| crystal | space group | system | theory | result |
|---|---|---|---|---|
| elpasolite Cl₆Cs₂NaSc | - | biaxial ε_∥ = -2%, (001) plane | r2SCAN | ΔE vs. the undeformed cell 3.987 meV atom⁻¹; mean in-plane stress σ_∥ (positive = tensile) -1.163 GPa |
| chalcopyrite GeP₂Zn | - | ε_[110] = +1%, uniaxial | PET-OMAD-S (machine-learned potential) | ΔE vs. the undeformed cell 0.764 meV atom⁻¹; uniaxial stress (tension positive) 1.244 GPa |
| orthorhombic LaP₄ScY₂ | Imma | biaxial ε_∥ = -1.5%, (001) plane | PBEsol | ΔE vs. the undeformed cell 5.803 meV atom⁻¹; mean in-plane stress σ_∥ (positive = tensile) -2.790 GPa |
| thortveitite-type In2Ge2O7 | C2/m | -2.4% biaxial strain in the (100) plane | PBEsol | ΔE vs. the undeformed cell 7.844 meV atom⁻¹; mean in-plane stress σ_∥ (positive = tensile) -3.937 GPa |
| orthorhombic ordered Hg₀.₇₅Zn₀.₂₅Se | Amm2 | biaxial ε_∥ = +0.5%, (100) plane | Stillinger-Weber (force field) | ΔE vs. the undeformed cell 0.377 meV atom⁻¹; mean in-plane stress σ_∥ (positive = tensile) 0.453 GPa |
| β-O₂Pb | P4₂/mnm | +3% biaxial strain parallel to (001), zero out-of-plane strain | WC | ΔE vs. the undeformed cell 18.04 meV atom⁻¹; mean in-plane stress σ_∥ (positive = tensile) 6.306 GPa |
| BaFeS2O8 | P-3m1 | -0.75% uniaxial strain along [0001] | PET-OMat-S (machine-learned potential) | ΔE vs. the undeformed cell 0.146 meV atom⁻¹; uniaxial stress (tension positive) -0.391 GPa |
| orthorhombic InO₇ScSi₂ | Imma | biaxial ε_∥ = -2%, (001) plane | PET-MAD-S 1.6 (machine-learned potential) | ΔE vs. the undeformed cell 13.30 meV atom⁻¹; mean in-plane stress σ_∥ (positive = tensile) -11.78 GPa |